DFT results

| Formula | Space group | System | Theory | Remark | Result |
|---|---|---|---|---|---|
| In3Ga3Se5Te | P3m1 | In_Ga^0 (site 1 of 3), 48-atom cell | DD-RSH-CAM | - | theoretical widest gap near the Fermi level 1.269 eV; theoretical gap between filled and empty levels 1.269 eV |
| Y2Pt3NiGe4 | C222 | Gd_Y, 1 in 6 | r2SCAN | - | density of states within about 0.4 eV of the Fermi level 0.509 states/eV per atom; spin polarisation near the Fermi level -1.60 %; net spin moment of the cell 7.365 μB; largest spin moment on one atom 7.130 μB |
| PbGeI4 | C2/m | 2D slab, 4 layers | r2SCAN | - | ionization potential 6.2 eV |
| TiPdZn2(110) slab | F-43m | 10.8 Å film | r2SCAN | - | work function 4.4 eV |
| Na2AgTlF6 | R3 | In substituting for Tl, 1 in 4 | HSE06 | doubtful: it includes the strain energy of another functional's geometry | substitution energy -3.2 eV |
| LaAu4Ga3 | P4/mmm | neutral Au-on-Ga antisite (8-fold site), 32-atom cell, from the pure elements | HSE06 | doubtful: it includes the strain energy of another functional's geometry | defect formation energy 0.9 eV |
| Pd13Sn2 | P-1 | - | r2SCAN | - | lattice constant a 4.819 Å; lattice constant b 6.268 Å; lattice constant c 8.370 Å; density 11.61 g/cm³; mean distance to the nearest neighbour 2.777 Å; shortest distance between two atoms 2.773 Å |
| Pd3S | Cmcm | - | r²SCAN+SOC | doubtful: it includes the strain energy of another functional's geometry | energy of formation -0.3 eV per atom |
| Cs2HfCl5I | I4mm | - | r2SCAN | - | elastic constant C33 15.23 GPa; elastic constant C44 7.65 GPa; Poisson's ratio (Hill average) 0.264; longitudinal speed of sound in a polycrystal 2.213 km/s; transverse speed of sound in a polycrystal 1.252 km/s; elastic Debye temperature 127.0 K |
| Sr2Ca2SiGe3N4 | Pm | - | HSE06 | - | theoretical band gap 0.0 eV |
| MnFe2Ni3(101) slab | P4/nmm | 9.9 Å film | HISS | doubtful: it includes the strain energy of another functional's geometry | surface energy 1.4 J/m² |
| TaNb7N8 | P-6m2 | - | PET-OMat-S (machine-learned potential) | - | transverse speed of sound in a polycrystal 4.437 km/s; elastic Debye temperature 662.9 K |
| FePd2Zn | P4/mmm | - | HSE06 | - | net moment 0.9 μB per atom |
| Ba2RuIrGa6 | Fm-3m | Pd_Ru, 1 in 4 | HSE06 | doubtful | substitution energy -0.2 eV |
| Nb3Ni | Pm-3n | Co_Ni, 1 in 8 | rev-vdW-DF2 | doubtful: it includes the strain energy of another functional's geometry | substitution energy 0.0 eV |
| GaAl7Sb7As | Pmm2 | - | SevenNet-l3i5 (machine-learned potential) | - | energy of mixing from GaAl7As8 and GaAl7Sb8 in the Pmm2 structure 14.93 meV/atom |
| Sr2CeO4 (distrontium cerium oxide) | Pbam | (100) surface, 9.1 Å film | r²SCAN+D3(BJ) | - | electron affinity 2.7 eV |
| TaRh8 | I4/mmm | - | r2SCAN | - | energy of formation -0.3 eV per atom |
| Na2LiRhH6 | Fm-3m | (110) surface, 5.1 Å film | LDA | doubtful: it includes the strain energy of another functional's geometry | surface energy 0.6 J/m² |
| NbMo2 | P-3m1 | - | PBEsol | - | lowest optical phonon at the zone centre (negative if imaginary) 188.7 cm⁻¹ |
| FePt2(001) slab | I41/amd | 17.2 Å film | r2SCAN | - | work function 5.2 eV |
| ScGeBiTe4 | R3m | 2D slab, 1 layer | HSE06 | - | theoretical band gap 1.3 eV |
| ZrRhAs | Pnma | - | LDA | doubtful: the average over energy may be far from the value at the Fermi level itself, and can even change the other way | density of states within about 0.4 eV of the Fermi level 0.315 states/eV per atom |
| CsHSe(11-20) slab | R3m | 14.0 Å film | PET-OMat-S (machine-learned potential) | - | surface energy 0.1 J/m² |
| NbO (niobium(II) oxide) | - | (110)-cut slab, about 10 Å thick, with W for the outermost Nb | r²SCAN+rVV10 | - | density of states within about 0.2 eV of the Fermi level 0.567 states/eV per atom |
| LiAlS2 (lithium aluminum disulfide) | I-42d | - | WC | - | bulk modulus 47 GPa |
| YTl2GaI6 | R3 | neutral H interstitial, 30-atom cell | r2SCAN | - | net spin moment of the cell 1 μB; largest spin moment on one atom 0.306 μB |
| Co4PtNi8 | C2/m | (110) surface, 9.6 Å film | PBEsol | - | net moment 1.0 μB per atom |
| NiSbO2(110) slab | C2221 | 8.8 Å film | PBEsol+DMFT | - | largest lasting moment of a d shell in the paramagnet 0.909 μB; largest instantaneous moment of a d shell 1.063 μB |
| NbSe2 | P63/mmc | Sb substituting for Se (site 2 of 2), 1 in 32 | r²SCAN+D3(BJ)-ATM+SOC | doubtful: the cells may differ in a second way, such as a distortion that only some of them made, so their differences needn't come from the stated change | substitution energy 2.0 eV |
| RuRh2(001) slab | I4/mmm | 5.7 Å film | r²SCAN+SOC | - | theoretical band gap 0.0 eV |
| Ge4SSe3 | - | 2D slab | WC | - | ionization potential 4.3 eV |